hexagonal CuPt2Mg3La3 (P-62m); r²SCAN; ηQ(La) 0.15